At the revPBE0 level, AlS (aluminum sulfide) (space group P-3m1) shows a calculated band gap of 3.1 eV.
At the HSE03 level, LaCoPtSi2 (lanthanum cobalt platinum silicide) (space group P4/nmm) shows a net magnetic moment of 0.2 μB per atom.
At the rVV10 level, NiSbSe4 (space group C2/m) shows a density of states within about 0.2 eV of the Fermi level of 0.609 states/eV per atom.
At the rMGGAC level, MgAg2Sn intermetallic (space group P4/mmm) (remark: doubtful) shows a mean Fermi velocity of 10.23 10⁵ m/s.
According to DFT-LDA, CdAg3 intermetallic (space group Cmcm) (remark: doubtful: it includes the strain energy of another functional's geometry) has an energy relative to the Pm-3m structure of 12.32 meV/atom.
According to rVV10, C26H10F2N4S2 (space group P-1) (at 3 GPa) (remark: doubtful: the cell isn't fully relaxed) has a hole mass (harmonic mean over directions) of 1.313 m_e.
At the r2SCAN+D3(BJ) level, TiTeSe2 (space group Pm) (+3.6% uniaxial strain along [100]) (remark: doubtful) shows an energy relative to the unstrained cell of 8.557 meV/atom.
According to HSE03, As3LiO8 (space group C2/m) has a calculated band gap of 2.9 eV.
According to RPA@r2SCAN, Sr2AlTaO6 (strontium aluminum tantalum oxide) (space group P4/mmm) (started as P4/mmm (form 2)) has an energy relative to the P4/mmm (form 1) structure of 14.76 meV/atom.
According to r2SCAN meta-GGA, W2PtAl3 intermetallic (space group R-3m) (on the lattice of Ta2PtAl3) has a density of states within about 0.2 eV of the Fermi level of 0.432 states/eV per atom.
According to r2SCAN meta-GGA, Nb3CrN3 (space group Immm) has a density of 7.833 g/cm³, a mean distance to the nearest neighbour of 2.098 Å, a lattice constant a of 4.345 Å, a lattice constant b of 4.359 Å, a lattice constant c of 8.342 Å and a mean distance from the Cr site to its 4 nearest neighbours of 2.089 Å.
According to rev-vdW-DF2, S3Se5Sn3Ta (space group Pm) (remark: doubtful: the average over energy may be far from the value at the Fermi level itself, and can even change the other way) has a density of states within about 0.4 eV of the Fermi level of 0.218 states/eV per atom.